Relaxed structures from a DFT study of these cases:
- an O vacancy with added 2 H near the interface of amorphous HfO2 on amorphous SiO2
- an O vacancy near the interface of amorphous HfO2 on amorphous SiO2

They can include metastable forms and reference structures, such as a clean host or a free molecule. Learned potentials proposed many of the starting structures, and made any amorphous part.

A periodic cell (H2Hf40O149Si35, charge +4), relaxed in r2SCAN:
226
Lattice="11 0 0 0 11 0 0 0 24.3671" pbc="T T T"
Si 7.962 2.331 0.171
O 7.034 3.703 0.193
Hf 3.207 10.693 0.252
O 0.705 8.604 0.447
O 1.148 3.245 0.545
O 6.997 1.213 0.935
Hf 4.31 7.566 0.864
O 9.288 2.773 1.042
Hf 10.623 4.648 1.046
O 8.763 5.772 1.149
O 6.224 8.032 1.222
Hf 10.732 10.216 1.218
O 1.504 0.208 1.344
O 8.991 8.652 1.386
Hf 7.24 10.032 1.486
O 3.928 0.8 1.881
O 3.333 9.206 1.928
O 9.058 0.127 1.998
Hf 2.212 2.095 2.02
O 0.546 5.962 2.294
O 4.167 3.265 2.38
O 3.394 6.651 2.444
Hf 5.651 1.875 2.606
Hf 7.789 4.899 2.672
O 0.229 1.716 3.006
O 7.371 2.928 2.961
O 0.167 9.06 2.955
O 5.816 10.74 2.95
Hf 9.241 1.888 3.068
O 9.722 4.182 3.127
Hf 1.659 7.644 3.192
O 1.752 3.668 3.341
O 7.584 9.166 3.331
O 5.877 5.339 3.39
Hf 9.331 8.219 3.435
Hf 3.826 4.928 3.512
Hf 3.713 10.436 3.521
O 8.187 6.493 3.912
O 2.604 1.06 3.988
Hf 0.268 5.052 4.27
O 8.223 0.583 4.421
O 10.882 7.129 4.533
O 2.781 8.737 4.503
O 5.421 1.646 4.601
O 2.132 6.007 4.585
Hf 1.088 2.081 4.898
Hf 6.719 10.106 4.872
O 9.898 2.408 5.219
O 3.805 3.817 5.27
Hf 6.568 6.185 5.26
O 4.694 10.181 5.283
O 6.165 8.182 5.41
O 9.146 8.931 5.407
O 0.244 0.233 5.495
O 4.485 6.248 5.48
O 7.276 4.33 5.596
O 1.168 3.906 5.791
O 9.999 5.284 5.907
Hf 9.232 0.488 6.131
Hf 4.191 8.272 6.056
Hf 4.413 2.131 6.183
Hf 9.895 7.327 6.378
Hf 8.858 3.724 6.475
Hf 2.716 5.175 6.466
O 2.328 1.535 6.638
O 7.372 10.663 6.788
O 7.975 6.665 6.943
O 0.366 8.525 7.136
Hf 1.164 10.525 7.088
O 8.363 1.911 7.268
O 2.767 9.343 7.284
O 5.868 2.801 7.553
O 3.31 6.822 7.645
O 4.714 0.642 7.686
O 1.014 5.835 7.698
O 3.399 3.777 7.864
O 5.074 8.705 7.916
O 10.345 10.952 7.908
Hf 6.752 0.943 8.254
O 5.725 5.689 8.285
O 0.422 3.065 8.379
O 8.989 4.315 8.486
Hf 1.618 7.678 8.518
Hf 2.17 2.287 8.643
O 2.102 0.263 8.839
Hf 7.752 6.062 8.873
Hf 3.946 10.183 8.863
Hf 5.187 3.828 9.139
O 9.752 6.761 9.065
Hf 10.97 4.798 9.18
Hf 4.832 7.264 9.276
O 6.041 10.448 9.555
O 8.465 1.036 9.687
O 6.899 7.682 9.711
O 3.122 8.389 9.711
O 0.356 9.109 9.783
Hf 10.177 10.853 9.87
O 3.744 2.446 9.978
O 6.162 2.208 10.132
O 6.971 4.544 10.122
O 1.021 6.498 10.2
Hf 8.217 2.955 10.429
O 4.019 5.535 10.549
O 0.248 1.217 10.731
O 1.551 4.054 10.661
Hf 10.333 7.69 10.79
O 9.003 9.399 10.842
O 9.977 3.87 10.9
Hf 6.971 9.36 10.931
O 5.084 8.307 11.225
O 3.877 10.593 11.174
H 4.575 5.614 11.343
Hf 4.591 1.452 11.463
O 8.778 6.629 11.602
Hf 0.441 2.81 11.866
Hf 1.991 5.671 11.898
O 6.597 0.213 12.03
Si 4.106 9.249 12.118
O 8.213 2.342 12.316
O 2.844 2.002 12.392
O 0.5 7.072 12.511
O 2.779 8.638 12.8
O 7.156 8.188 12.876
Si 7.164 1.362 13.03
O 5.69 2.241 13.111
Si 8.271 6.965 13.081
O 0.956 4.459 13.247
O 3.444 5.938 13.23
O 5.058 9.63 13.414
O 0.558 1.867 13.603
H 5.508 3.062 13.625
Si 2.107 1.476 13.775
O 2.266 10.89 13.845
O 7.678 5.732 13.928
O 9.442 7.713 13.921
Si 0.022 7.44 14.06
Si 6.125 8.63 14.133
Si 2.234 9.345 14.202
O 7.618 0.854 14.459
O 5.418 7.242 14.513
O 0.75 8.798 14.479
O 9.649 4.193 14.568
Si 4.343 6.005 14.572
O 5.047 4.518 14.715
Si 0.218 4.604 14.756
O 2.878 2.193 14.97
O 0.372 6.206 15.017
Si 8.299 4.868 15.185
O 7.119 9.374 15.155
O 3.162 9.066 15.473
Si 7.8 10.79 15.672
O 7.216 3.797 15.759
O 0.774 3.837 16.032
O 3.567 6.233 15.972
Si 5.623 3.818 16.114
O 9.348 10.821 16.137
O 5.039 2.322 16.315
Si 3.478 1.88 16.442
O 8.705 5.879 16.369
O 3.193 0.35 16.793
O 0.408 1.32 16.865
Si 3.446 9.774 16.911
O 6.989 0.22 16.981
O 4.99 9.639 17.25
Si 0.999 2.796 17.272
Si 10.079 0.547 17.417
O 5.075 4.653 17.381
Si 4.31 6.098 17.425
O 2.605 2.749 17.487
O 5.536 7.125 17.601
Si 8.941 5.758 17.974
O 2.58 9.022 18.023
Si 6.243 10.249 18.028
O 9.197 1.688 18.18
O 8.872 4.215 18.394
O 10.306 6.505 18.379
O 7.122 8.966 18.485
O 0.272 3.244 18.643
O 3.232 6.449 18.567
O 10.362 10.437 18.556
O 7.779 6.454 18.797
Si 6.572 7.473 18.795
Si 9.703 2.994 19.011
Si 2.659 7.87 19.161
O 5.898 0.118 19.332
O 1.195 7.659 19.706
Si 10.677 7.194 19.797
Si 9.821 10.115 20.058
O 9.797 8.505 20.184
O 5.918 7.277 20.251
O 3.594 8.393 20.389
O 8.346 10.711 20.36
Si 6.897 0.395 20.572
O 9.483 2.857 20.617
O 7.041 1.987 20.758
O 10.494 6.092 20.985
O 10.835 10.825 21.118
Si 4.679 7.536 21.239
Si 8.179 2.781 21.578
O 3.938 6.184 21.724
O 6.173 10.806 21.887
O 7.661 4.248 22.016
Si 10.682 6.528 22.533
O 1.036 7.479 22.488
O 5.316 8.369 22.5
Si 0.358 0.283 22.563
O 0.923 1.82 22.563
O 2.537 4.048 22.765
O 5.128 4.118 22.811
Si 3.815 5.068 22.904
O 1.668 10.252 22.934
O 8.395 1.995 23.011
O 9.42 7.391 23.021
Si 6.043 9.72 23.036
Si 6.615 4.585 23.21
Si 1.894 2.749 23.483
Si 1.548 8.628 23.457
O 10.856 5.317 23.602
O 6.694 6.126 23.601
O 7.465 9.396 23.773
O 10.358 10.978 23.773
O 3.119 8.598 23.874
O 2.982 1.74 24.165
O 3.839 5.882 24.301
Hf 8.022 7.398 24.345
O 5.189 10.294 24.309

A periodic cell (H2Hf40O149Si35, charge +3, net moment 1 μB), relaxed in r2SCAN:
226
Lattice="11 0 0 0 11 0 0 0 24.3671" pbc="T T T"
Si 7.962 2.321 0.145
O 6.99 3.639 0.101
Hf 7.991 7.347 0.055
Hf 3.216 10.703 0.23
O 1.131 3.252 0.546
O 0.734 8.601 0.483
O 7.008 1.193 0.913
Hf 4.301 7.567 0.86
O 9.285 2.766 1.025
Hf 10.572 4.629 1.082
O 6.215 8.024 1.227
Hf 10.743 10.225 1.226
O 1.51 0.216 1.317
O 8.69 5.735 1.268
O 8.992 8.644 1.411
Hf 7.25 10.043 1.482
O 3.926 0.821 1.85
O 3.351 9.225 1.884
O 9.063 0.126 1.984
Hf 2.206 2.103 2.015
O 0.531 5.949 2.3
O 4.171 3.287 2.388
O 3.379 6.663 2.431
Hf 5.65 1.885 2.587
O 7.368 2.928 2.914
Hf 7.802 4.913 2.903
O 5.799 10.752 2.92
O 0.229 1.681 2.989
O 0.172 9.091 2.965
Hf 9.249 1.887 3.06
O 9.755 4.148 3.167
Hf 1.63 7.642 3.178
O 1.725 3.652 3.347
O 7.585 9.218 3.342
O 5.869 5.407 3.424
Hf 3.854 4.955 3.521
Hf 9.326 8.277 3.464
Hf 3.697 10.441 3.493
O 2.605 1.07 3.952
O 8.216 6.594 4.024
Hf 0.299 5.048 4.289
O 8.229 0.609 4.403
O 10.894 7.144 4.53
O 2.765 8.751 4.453
O 5.457 1.643 4.59
O 2.148 6.012 4.584
Hf 1.1 2.072 4.901
Hf 6.676 10.168 4.857
O 9.939 2.4 5.212
O 3.827 3.826 5.252
O 7.443 4.369 5.322
O 6.14 8.213 5.33
O 4.654 10.209 5.264
Hf 6.563 6.244 5.365
O 9.193 9.009 5.433
O 0.274 0.224 5.508
O 4.489 6.251 5.509
O 1.198 3.897 5.801
O 10.046 5.287 5.939
Hf 4.157 8.282 6.034
Hf 9.251 0.437 6.11
Hf 4.446 2.144 6.182
Hf 8.881 3.712 6.433
Hf 9.901 7.343 6.365
Hf 2.739 5.176 6.479
O 2.353 1.528 6.613
O 7.356 10.672 6.757
O 7.976 6.681 6.926
O 0.363 8.509 7.149
Hf 1.178 10.529 7.125
O 8.386 1.899 7.206
O 2.76 9.33 7.265
O 5.921 2.867 7.512
O 3.31 6.829 7.64
O 4.728 0.702 7.686
O 1.049 5.799 7.72
O 3.44 3.768 7.837
O 5.1 8.711 7.808
O 10.328 10.932 7.907
Hf 6.769 0.988 8.221
O 5.768 5.683 8.216
O 0.453 3.028 8.414
O 8.989 4.3 8.46
Hf 1.623 7.663 8.526
Hf 2.218 2.26 8.616
Hf 4.034 10.126 8.847
O 2.108 0.265 8.851
Hf 7.739 6.045 8.868
O 9.751 6.745 9.047
Hf 5.197 3.863 9.134
Hf 10.972 4.776 9.172
Hf 4.831 7.314 9.281
O 6.11 10.522 9.517
O 8.478 1.101 9.659
O 6.919 7.66 9.717
O 3.104 8.379 9.707
O 0.335 9.109 9.79
Hf 10.129 10.836 9.873
O 3.751 2.459 9.975
O 6.162 2.236 10.114
O 6.973 4.569 10.138
O 1 6.489 10.204
Hf 8.21 2.966 10.456
O 4.046 5.518 10.528
O 1.562 4.056 10.676
O 0.185 1.159 10.81
Hf 10.302 7.688 10.77
O 8.942 9.384 10.809
O 9.988 3.856 10.899
Hf 6.875 9.32 10.89
O 3.946 10.538 11.179
H 4.591 5.633 11.325
Hf 4.606 1.429 11.435
O 5.06 8.178 11.358
O 8.782 6.615 11.627
Hf 0.459 2.789 11.854
Hf 1.981 5.676 11.888
O 6.556 0.233 12.023
Si 4.114 9.211 12.16
O 8.183 2.349 12.343
O 2.837 1.953 12.374
O 0.491 7.086 12.509
O 2.762 8.648 12.834
O 7.167 8.196 12.9
Si 7.128 1.36 13.034
O 5.654 2.242 13.109
Si 8.27 6.971 13.095
O 0.943 4.463 13.237
O 3.434 5.929 13.232
O 5.052 9.63 13.46
O 0.571 1.898 13.624
H 5.464 3.063 13.618
Si 2.112 1.475 13.776
O 7.675 5.738 13.949
O 9.439 7.706 13.949
O 2.235 10.892 13.903
Si 0.02 7.436 14.06
Si 6.127 8.618 14.143
Si 2.218 9.344 14.232
O 7.566 0.841 14.47
O 5.416 7.23 14.521
O 0.737 8.79 14.512
O 9.644 4.193 14.588
Si 4.338 6 14.565
O 5.044 4.513 14.72
Si 0.217 4.6 14.743
O 2.909 2.197 14.956
O 0.375 6.199 15.015
Si 8.301 4.88 15.2
O 7.106 9.353 15.191
O 3.148 9.057 15.502
Si 7.768 10.781 15.681
O 7.218 3.814 15.785
O 0.785 3.832 16.018
O 3.564 6.229 15.969
Si 5.622 3.821 16.119
O 9.32 10.828 16.138
O 5.052 2.32 16.323
Si 3.49 1.881 16.432
O 8.714 5.891 16.386
O 3.21 0.352 16.793
O 0.404 1.314 16.849
Si 3.42 9.773 16.934
O 6.953 0.201 16.994
Si 1.002 2.79 17.252
O 4.95 9.603 17.325
Si 10.073 0.546 17.405
O 5.053 4.643 17.388
Si 4.317 6.103 17.414
O 2.607 2.741 17.476
O 5.575 7.096 17.572
Si 8.955 5.76 17.987
O 2.517 9.047 18.04
Si 6.223 10.231 18.052
O 9.196 1.688 18.171
O 8.878 4.214 18.394
O 10.325 6.492 18.404
O 7.114 8.954 18.504
O 10.371 10.438 18.544
O 0.278 3.237 18.625
O 3.25 6.485 18.556
O 7.803 6.458 18.823
Si 6.575 7.453 18.794
Si 9.712 2.991 19.001
Si 2.652 7.887 19.166
O 5.894 0.106 19.356
Si 10.683 7.182 19.826
O 1.213 7.617 19.75
Si 9.837 10.117 20.049
O 5.886 7.234 20.229
O 9.819 8.51 20.185
O 8.36 10.707 20.342
O 3.602 8.428 20.374
Si 6.915 0.39 20.575
O 9.505 2.851 20.605
O 7.062 1.981 20.742
O 10.458 6.097 21.02
O 10.846 10.835 21.107
Si 4.665 7.545 21.228
Si 8.2 2.777 21.566
O 3.882 6.219 21.718
O 6.219 10.807 21.904
O 7.661 4.243 21.974
O 0.993 7.474 22.523
O 5.333 8.371 22.473
Si 0.353 0.278 22.564
O 0.906 1.82 22.57
Si 10.632 6.532 22.573
O 5.108 4.145 22.73
O 2.51 4.063 22.759
Si 3.793 5.083 22.885
O 1.661 10.243 22.932
O 8.434 1.985 22.989
Si 6.065 9.706 23.037
O 9.377 7.395 23.07
Si 6.601 4.567 23.163
Si 1.875 2.761 23.484
Si 1.545 8.621 23.472
O 10.787 5.311 23.636
O 6.698 6.102 23.583
O 3.124 8.587 23.844
O 7.468 9.365 23.793
O 10.35 10.95 23.764
O 2.978 1.757 24.144
O 3.843 5.877 24.29
O 5.191 10.292 24.287

A periodic cell (H2Hf40O149Si35, charge +2), relaxed in r2SCAN:
226
Lattice="11 0 0 0 11 0 0 0 24.3671" pbc="T T T"
O 7.038 3.687 0.065
Hf 8.024 7.36 0.106
Si 7.986 2.364 0.165
Hf 3.284 10.746 0.239
O 0.778 8.674 0.511
O 1.169 3.27 0.566
O 7.026 1.253 0.937
Hf 4.32 7.584 0.899
O 9.303 2.798 1.059
Hf 10.591 4.635 1.128
O 6.233 8.017 1.202
O 1.58 0.244 1.29
Hf 10.787 10.306 1.285
O 9.036 8.708 1.383
O 8.7 5.837 1.461
Hf 7.261 10.087 1.469
O 3.961 0.872 1.878
O 3.398 9.256 1.891
O 9.043 0.135 1.974
Hf 2.211 2.099 2.054
O 0.638 5.885 2.288
O 4.184 3.358 2.497
O 3.432 6.692 2.483
Hf 5.655 1.939 2.687
O 5.817 10.779 2.924
O 0.196 1.539 2.965
O 7.371 3.012 2.969
O 0.198 9.11 2.974
Hf 9.243 1.894 3.07
O 9.805 4.142 3.216
Hf 7.88 4.973 3.155
Hf 1.637 7.633 3.22
O 7.537 9.127 3.287
O 1.622 3.537 3.409
Hf 9.333 8.27 3.394
Hf 3.702 10.45 3.505
Hf 3.965 5.043 3.639
O 5.948 5.485 3.616
O 2.548 1.016 3.93
O 8.164 0.595 4.341
Hf 0.377 4.995 4.323
O 8.319 6.651 4.308
O 10.901 7.098 4.415
O 2.734 8.757 4.505
O 5.372 1.682 4.641
O 2.178 5.991 4.614
Hf 6.665 10.098 4.816
Hf 1.107 2.001 4.952
O 9.973 2.335 5.173
O 4.673 10.174 5.229
O 3.905 3.89 5.338
O 9.264 9.089 5.303
O 7.594 4.407 5.447
O 6.14 8.183 5.452
O 0.278 0.176 5.648
Hf 6.524 6.22 5.636
O 4.457 6.312 5.573
O 1.27 3.868 5.83
Hf 9.204 0.352 6.035
O 10.159 5.286 6.034
Hf 4.129 8.367 6.135
Hf 9.815 7.299 6.209
Hf 4.458 2.189 6.329
Hf 9.037 3.621 6.544
O 2.433 1.621 6.606
Hf 2.765 5.167 6.562
O 7.293 10.635 6.685
O 8.024 6.776 7.038
O 8.379 1.819 7.147
O 0.452 8.066 7.114
Hf 0.824 10.107 7.192
O 2.754 9.649 7.389
O 4.853 0.542 7.555
O 3.246 6.969 7.57
O 5.923 2.826 7.653
O 9.812 10.345 7.757
O 3.416 3.701 7.937
O 5.078 8.759 7.931
O 0.007 3.046 8.042
O 1.237 5.542 7.99
O 5.8 5.781 8.089
Hf 6.783 0.91 8.174
Hf 1.822 2.266 8.438
O 8.789 4.247 8.492
O 0.918 0.463 8.679
Hf 1.652 7.452 8.751
Hf 7.771 6.05 8.923
Hf 4.017 10.303 8.948
Hf 5.101 4.002 9.233
Hf 10.813 4.673 9.195
O 9.783 6.537 9.218
Hf 4.871 7.327 9.323
O 3.305 1.297 9.529
O 8.391 1.136 9.644
O 0.412 8.973 9.604
O 6.093 10.464 9.593
O 3.172 8.453 9.716
Hf 10.119 10.821 9.714
O 6.908 7.613 9.799
O 3.903 5.662 10.109
O 5.87 2.274 10.236
O 6.867 4.635 10.177
O 1.371 3.576 10.298
O 1.095 6.258 10.446
Hf 7.989 2.952 10.521
O 9.071 9.312 10.681
O 9.816 3.778 10.901
Hf 10.406 7.683 10.872
Hf 7.056 9.354 10.956
O 10.836 0.992 11.107
Hf 4.141 1.767 11.267
O 5.125 8.373 11.315
O 3.89 10.649 11.313
Hf 2.542 4.922 11.381
O 8.927 6.671 11.841
Hf 0.207 2.686 11.914
Si 4.207 9.361 12.222
O 7.212 10.924 12.166
O 2.405 2.055 12.357
O 7.88 2.457 12.417
O 0.384 7.821 12.561
O 1.07 4.406 12.994
H 3.136 7.059 12.983
O 7.234 8.236 12.973
O 2.958 8.639 13.021
Si 7.09 1.221 13.072
O 5.439 1.693 13.069
O 3.462 6.115 13.12
Si 8.361 7.061 13.277
O 5.187 9.786 13.481
O 1.86 10.828 13.652
Si 1.835 1.419 13.783
O 0.33 1.961 13.788
H 5.029 1.748 13.949
O 7.683 5.853 14.104
Si 0.035 7.61 14.114
O 9.674 4.207 14.24
Si 6.206 8.745 14.178
O 9.432 7.783 14.263
Si 2.213 9.419 14.299
Si 0.267 4.609 14.446
Si 4.382 6.13 14.526
O 5.4 7.389 14.532
O 7.474 0.968 14.608
O 5.029 4.652 14.606
O 0.459 6.185 14.71
O 2.873 1.888 14.912
O 0.911 8.709 14.9
Si 8.412 4.796 15.109
O 7.154 9.442 15.278
O 3.27 9.55 15.487
O 7.225 3.828 15.693
O 0.734 3.891 15.808
Si 7.801 10.882 15.761
O 3.499 6.343 15.863
Si 5.623 3.917 15.962
O 9.375 10.952 16.148
O 4.988 2.428 16.155
Si 3.445 1.959 16.432
O 9.113 5.51 16.367
O 0.443 1.439 16.857
Si 3.453 9.976 17.03
O 7.077 0.269 17.138
Si 0.962 2.977 17.121
O 3.207 0.561 17.174
O 5.074 4.771 17.233
O 2.581 3.012 17.293
Si 4.206 6.157 17.332
O 4.992 9.81 17.35
Si 10.118 0.665 17.422
O 5.309 7.292 17.613
Si 8.983 5.734 17.961
O 2.559 9.035 17.971
O 9.25 1.823 18.177
Si 6.253 10.335 18.154
O 7.655 6.53 18.265
O 0.246 3.475 18.488
O 3.074 6.403 18.453
O 10.258 6.567 18.471
O 7.032 8.999 18.625
O 10.415 10.559 18.566
O 8.79 4.33 18.717
Si 6.485 7.481 18.711
Si 9.754 3.099 19.052
Si 2.651 7.861 19.092
O 5.914 0.217 19.448
O 1.221 7.704 19.75
Si 10.691 7.255 19.865
Si 9.882 10.203 20.067
O 5.978 7.07 20.191
O 3.719 8.352 20.217
O 9.838 8.595 20.198
O 8.401 10.786 20.341
Si 6.978 0.492 20.631
O 9.663 2.84 20.659
O 7.173 2.078 20.758
O 10.487 6.173 21.062
O 10.891 10.889 21.138
Si 4.754 7.519 21.156
Si 8.332 2.827 21.6
O 3.92 6.261 21.729
O 7.793 4.3 21.977
O 6.317 10.931 21.983
O 5.398 8.464 22.32
Si 0.412 0.319 22.598
O 0.972 1.858 22.587
Si 10.659 6.579 22.627
O 1.039 7.495 22.576
O 5.189 4.198 22.67
O 2.576 4.098 22.785
Si 3.865 5.114 22.889
O 1.719 10.275 22.936
O 8.511 2.023 23.02
Si 6.12 9.738 23.018
Si 6.682 4.612 23.128
O 9.417 7.452 23.117
Si 1.937 2.795 23.512
O 6.772 6.148 23.535
Si 1.592 8.662 23.507
O 10.769 5.34 23.678
O 10.414 0.001 23.8
O 7.5 9.364 23.791
O 3.18 8.61 23.851
O 3.051 1.791 24.143
O 3.927 5.893 24.3
O 5.248 10.295 24.287

A periodic cell (H2Hf40O149Si35, charge +2), relaxed in r2SCAN:
226
Lattice="11 0 0 0 11 0 0 0 24.3671" pbc="T T T"
O 7.028 3.697 0.08
Hf 8.035 7.363 0.12
Si 7.989 2.382 0.179
Hf 3.29 10.753 0.232
O 0.798 8.683 0.521
O 1.189 3.28 0.566
O 7.028 1.262 0.94
Hf 4.339 7.599 0.892
O 9.305 2.817 1.076
Hf 10.607 4.635 1.134
O 6.25 8.022 1.225
O 1.593 0.255 1.289
Hf 10.796 10.319 1.286
O 9.05 8.723 1.384
O 8.719 5.844 1.478
Hf 7.268 10.086 1.466
O 3.973 0.877 1.873
O 3.392 9.257 1.894
O 9.05 0.148 1.971
Hf 2.223 2.107 2.051
O 0.653 5.897 2.289
O 4.202 3.366 2.489
O 3.455 6.696 2.474
Hf 5.671 1.943 2.671
O 5.827 10.779 2.918
O 0.209 1.541 2.963
O 7.384 3.016 2.978
O 0.211 9.122 2.974
Hf 9.256 1.897 3.078
O 9.825 4.147 3.23
Hf 7.903 4.974 3.169
Hf 1.652 7.646 3.196
O 7.554 9.135 3.289
O 1.629 3.542 3.409
Hf 9.349 8.277 3.393
Hf 3.715 10.459 3.497
Hf 3.993 5.052 3.626
O 5.973 5.489 3.622
O 2.564 1.026 3.931
O 8.176 0.6 4.343
Hf 0.39 5.012 4.323
O 8.338 6.66 4.321
O 10.92 7.11 4.415
O 2.747 8.76 4.498
O 5.383 1.677 4.626
O 2.2 5.999 4.6
Hf 6.675 10.105 4.814
Hf 1.122 2.011 4.951
O 9.994 2.337 5.178
O 4.681 10.185 5.226
O 3.926 3.89 5.33
O 9.282 9.099 5.297
O 6.146 8.187 5.444
O 7.632 4.418 5.462
O 0.299 0.18 5.643
Hf 6.548 6.226 5.639
O 4.477 6.311 5.567
O 1.288 3.889 5.829
Hf 9.221 0.35 6.033
O 10.194 5.305 6.057
Hf 4.126 8.371 6.112
Hf 9.826 7.312 6.212
Hf 4.463 2.172 6.306
Hf 2.783 5.175 6.524
O 2.442 1.639 6.606
Hf 9.078 3.621 6.567
O 7.31 10.629 6.681
O 8.4 1.816 7.147
O 8.039 6.783 7.051
O 0.471 8.062 7.121
Hf 0.845 10.119 7.191
O 2.775 9.67 7.387
O 3.234 6.995 7.537
O 4.873 0.547 7.558
O 5.949 2.812 7.622
O 9.828 10.326 7.743
O 3.443 3.716 7.933
O 5.104 8.758 7.913
O 0.014 3.073 8.021
O 1.347 5.508 8.092
O 5.81 5.772 8.097
Hf 6.809 0.893 8.181
Hf 1.824 2.286 8.452
O 8.795 4.233 8.512
O 0.912 0.484 8.672
Hf 1.645 7.476 8.775
Hf 7.793 6.039 8.93
Hf 4.035 10.328 8.96
Hf 5.172 3.92 9.188
Hf 10.831 4.652 9.243
H 3.082 5.357 9.205
O 9.804 6.514 9.235
Hf 4.907 7.364 9.268
O 3.316 1.309 9.516
O 8.416 1.13 9.641
O 0.41 8.974 9.615
O 6.116 10.436 9.575
O 3.183 8.453 9.69
Hf 10.111 10.79 9.711
O 6.926 7.607 9.784
O 3.716 5.625 9.908
O 5.907 2.215 10.197
O 6.863 4.615 10.18
O 1.367 3.548 10.312
Hf 8.001 2.929 10.542
O 1.085 6.279 10.511
O 9.051 9.293 10.673
O 9.83 3.737 10.914
Hf 10.399 7.677 10.907
Hf 7.044 9.339 10.987
O 10.826 0.918 11.13
O 3.922 10.624 11.246
Hf 4.139 1.764 11.273
O 5.117 8.33 11.264
Hf 2.453 5.003 11.62
Hf 0.231 2.614 11.904
O 8.941 6.657 11.887
O 7.215 10.945 12.137
Si 4.173 9.313 12.175
O 2.399 2.006 12.335
O 7.872 2.46 12.437
O 0.351 7.874 12.581
O 1.01 4.372 13.018
O 3.522 5.865 13.013
O 7.25 8.237 12.983
O 2.917 8.684 12.973
Si 7.076 1.216 13.073
O 5.426 1.689 13.053
Si 8.377 7.069 13.325
O 5.191 9.755 13.401
Si 1.88 1.458 13.826
O 0.348 1.914 13.783
H 5.036 1.898 13.92
O 2.051 10.886 13.9
Si 0.047 7.643 14.14
O 7.701 5.866 14.161
Si 6.15 8.695 14.156
O 9.651 4.179 14.277
O 9.441 7.814 14.303
Si 2.308 9.37 14.331
Si 4.348 6.041 14.399
O 5.36 7.324 14.418
Si 0.228 4.609 14.486
O 7.435 0.938 14.605
O 5.099 4.612 14.626
O 0.44 6.188 14.694
O 2.886 2.167 14.858
O 0.949 8.73 14.908
Si 8.407 4.788 15.157
O 7.043 9.414 15.297
O 3.389 9.313 15.524
O 7.243 3.823 15.775
O 0.727 3.894 15.833
O 3.478 6.277 15.758
Si 7.696 10.855 15.778
Si 5.63 3.927 16.009
O 4.985 2.439 16.226
O 9.257 10.926 16.215
Si 3.422 2.003 16.387
O 9.154 5.489 16.398
O 3.102 0.518 16.883
O 0.349 1.445 16.853
Si 3.38 9.941 17.014
O 6.907 0.287 17.105
Si 0.922 2.959 17.139
Si 4.186 6.197 17.229
O 5.051 4.804 17.251
Si 10.04 0.667 17.447
O 2.535 2.946 17.351
O 5.301 7.34 17.472
O 4.821 9.851 17.638
Si 8.953 5.741 17.978
O 2.397 9.088 17.96
O 9.184 1.826 18.221
O 7.614 6.545 18.199
Si 6.191 10.372 18.213
O 3.064 6.479 18.357
O 0.199 3.477 18.493
O 10.212 6.586 18.502
Si 6.443 7.514 18.613
O 7.018 9.029 18.577
O 10.375 10.57 18.589
O 8.748 4.351 18.761
Si 2.599 7.894 19.049
Si 9.714 3.111 19.071
O 5.948 0.259 19.518
O 1.209 7.659 19.767
Si 10.672 7.254 19.891
O 5.913 7.099 20.089
Si 9.882 10.21 20.098
O 3.667 8.383 20.181
O 9.844 8.604 20.243
O 8.412 10.793 20.42
Si 7.004 0.528 20.695
O 9.677 2.866 20.683
O 7.193 2.116 20.801
O 10.471 6.167 21.085
Si 4.726 7.554 21.093
O 10.918 10.9 21.142
Si 8.356 2.864 21.631
O 3.924 6.29 21.707
O 7.819 4.336 22.015
O 6.331 10.991 22.052
O 5.405 8.501 22.247
Si 0.429 0.332 22.601
O 0.988 1.871 22.592
Si 10.667 6.579 22.641
O 1.046 7.495 22.587
O 5.198 4.226 22.66
O 2.59 4.115 22.781
Si 3.874 5.144 22.868
O 1.731 10.284 22.945
O 8.538 2.051 23.045
Si 6.122 9.738 23.013
Si 6.684 4.633 23.144
O 9.432 7.456 23.142
Si 1.958 2.81 23.509
Si 1.604 8.666 23.51
O 6.763 6.167 23.562
O 10.781 5.339 23.69
O 10.428 0.013 23.803
O 3.193 8.618 23.845
O 7.499 9.349 23.787
O 3.069 1.801 24.139
O 3.932 5.919 24.283
O 5.251 10.258 24.305
